- MnFeZn6 (space group P4/mmm): r²SCAN average volume per atom 13 Å³/atom